| Compound | Symmetry | Method | Remark | Electron band mass [m_e] |
|---|---|---|---|---|
| YTiBr2Cl4 | P1, triclinic | r2SCAN+D3(BJ) | doubtful | 3.53 |
| TlHCl | I4/mmm, tetragonal | WC | - | 0.55 |
| Cs2MgPbSe4 | I-42m, tetragonal | LDA+SOC | doubtful | 0.75 |
| BaSrAsI | R3m, rhombohedral | GGA-PBEsol | - | 0.46 |
| InGa3Sb4Se4 | Cm, monoclinic | rVV10 | - | 0.26 |
| RbTlSe | R3m | vdW-DF-C09 | - | 0.68 |
| MgHg3SeTe3 | Amm2, orthorhombic | HSE | - | 0.03 |
| KCuCdS2 | Cmme, orthorhombic | r²SCAN | - | 0.43 |